In8As7P [F-43m], substitutional gadolinium impurity at the indium site, site 16e at 0.62 0.62 0.62, in the growth that favours it most / r2SCAN+rVV10 with HSE06 band edges / formation energy with Fermi level in mid gap 1.77 eV
beta-Ga2O3 [C2/m], substitutional tungsten impurity at the gallium site, site 4i at 0.34 0 0.19 / r2SCAN with HSE06 band edges / transition level above valence band (+3/+2) 1.98 eV / transition level below conduction band (+3/+2) 2.20 eV / transition level above valence band (+2/+1) 3.09 eV / transition level below conduction band (+2/+1) 1.09 eV / transition level above valence band (+1/0) 4.05 eV / transition level below conduction band (+1/0) 0.12 eV